r2SCAN predicts that a (11-20) film of CoNiSi4 (about 9 Å thick ({110} on the underlying cubic axes), with Pt for the outermost Co) has a D(E) averaged from about 0.2 eV below to about 0.2 eV above EF of 0.246 states/eV per atom.
SevenNet-0+D3(BJ) (machine-learned potential) gives Bi3SbSe2Te4 (Cm) a bulk elastic modulus of 44 GPa.
PBEsol predicts that the (010) surface of NiSi (Pmmn) (9.8 Å film) has a D(E) averaged from about 0.2 eV below to about 0.2 eV above EF of 0.360 states/eV per atom.
PBE gives a Cd_In center (site 3 of 3) in In6AsSb5 (P-4m2) (site fraction 1/12) a cell parameter a of 4.615 Å, a length of lattice vector c of 19.85 Å, an average distance from the dopant site to its 4 nearest neighbors of 2.844 Å and a relative change in volume per atom of -0.222 %.